1. TaIr [Pmma]: r2SCAN K_0 292 GPa
2. NaSCN [Pnma]: r2SCAN K_0 17 GPa
3. Bi2CoHf6 [P-62m]: r2SCAN K_0 122 GPa
4. ZrTiS6 [Pm]: r2SCAN+rVV10 K_0 43 GPa
5. PdCa4O6 [R-3c]: r2SCAN K_0 120 GPa
6. DyCo12B6 [R-3m]: r2SCAN K_0 217 GPa
7. Mo4W2Ta3 [I4/mmm]: r2SCAN+rVV10 K_0 268 GPa
8. YRuCu [Imma]: r2SCAN K_0 137 GPa